gas-phase dissociative electron attachment e⁻ + Ir(hfac) → Ir⁻ + hfac, hfac: hexafluoroacetylacetonato
functional: B2GP-PLYP-D3(BJ)//ωB97X-D3(BJ)
remark: not checked against measurements
thermodynamic energy threshold E_thr at 0 K: 2.23 eV

gas-phase ion-pair formation e⁻ + SnH3(SMe) → SnH3⁺ + SMe⁻ + e⁻
functional: CCSD(T)//ωB97X-D3(BJ)
remark: not checked against measurements
thermodynamic energy threshold E_thr at 0 K: 8.73 eV

the gas-phase dissociative ionization e⁻ + NbCl5(PH3) → NbCl4(PH3)⁺ + Cl + 2 e⁻
functional: ωB97M-V//ωB97X-D3(BJ)
remark: not checked against measurements
thermodynamic energy threshold E_thr at 0 K: 10.36 eV

the gas-phase ion-pair formation e⁻ + TiCl(OH) → TiCl⁺ + OH⁻ + e⁻
functional: PBE0-D3(BJ)//ωB97X-D3(BJ)
remark: not checked against measurements
thermodynamic energy threshold E_thr at 0 K: 10.59 eV

the gas-phase ion-pair formation e⁻ + InMe2(NC4H8) → InMe2⁻ + NC4H8⁺ (rearranged) + e⁻, ligand: pyrrolidino
functional: B2GP-PLYP-D3(BJ)//ωB97X-D3(BJ)
remark: not checked against measurements
thermodynamic energy threshold E_thr at 0 K: 6.65 eV

gas-phase dissociative electron attachment e⁻ + MnMe(CO)4 → Mn(CO)4⁻ + CH3
functional: PBE0-D3(BJ)//ωB97X-D3(BJ)
remark: not checked against measurements
thermodynamic energy threshold E_thr at 0 K: -0.11 eV

Br-atom loss on electron ionization of gaseous BFBr2 (products: BFBr⁺ + Br + 2 e⁻)
functional: B2GP-PLYP-D3(BJ)//ωB97X-D3(BJ)
remark: not checked against measurements
thermodynamic energy threshold E_thr at 0 K: 11.91 eV

the gas-phase dissociative ionization e⁻ + C4F10 → n-C3F7⁺ + CF3 + 2 e⁻, parent molecule: decafluorobutane
functional: ωB97M-V//ωB97X-D3(BJ)
thermodynamic energy threshold E_thr at 0 K: 12.97 eV